DFT results

With HSE06 on r²SCAN geometries, we obtain for an In atom (bonded to 5 O at 2.02 to 2.15 Å) in amorphous oxide with a metal composition of In:Ga:Zn = 10:1:1 (melt-quench model no. 7, without defects) (remark: such values missed their lab check, which had only other elements; a learned potential made the glass) a quadrupole coupling C_Q of ¹¹⁵In of 284 MHz.